Computed values

- PtAl2 [Fm-3m], fluorite-type structure, uniaxial strain normal to (100), lateral lattice fixed: r2SCAN interatomic distance for the most elongated Al–Al neighbor pair under 0% tensile strain 2.949 angstrom, interatomic distance for the most elongated Al–Al neighbor pair under 1.2% tensile strain 2.985 angstrom, interatomic distance for the most elongated Al–Al neighbor pair under 3% tensile strain 3.038 angstrom, interatomic distance for the most elongated Al–Al neighbor pair under 6% tensile strain 3.126 angstrom, interatomic distance for the most elongated Al–Al neighbor pair under 9% tensile strain 3.215 angstrom, interatomic distance for the most elongated Al–Al neighbor pair under 12% tensile strain 3.303 angstrom
- Al3Sc [Pm-3m], L1_2 structure, at 8 GPa hydrostatic pressure, uniaxial tension along [100], other stresses relaxed, stress and strain measured from the pressurized state: r2SCAN (remark: past the first instability in r2SCAN) interatomic distance for the most elongated Al–Al neighbor pair under 17.5% tensile strain 3.038 angstrom, interatomic distance for the most elongated Al–Al neighbor pair under 20% tensile strain 3.073 angstrom, interatomic distance for the most elongated Al–Al neighbor pair under 22.5% tensile strain 3.109 angstrom, interatomic distance for the most elongated Al–Al neighbor pair under 25% tensile strain 3.146 angstrom, interatomic distance for the most elongated Al–Al neighbor pair under 27.5% tensile strain 3.181 angstrom, interatomic distance for the most elongated Al–Al neighbor pair under 30% tensile strain 3.218 angstrom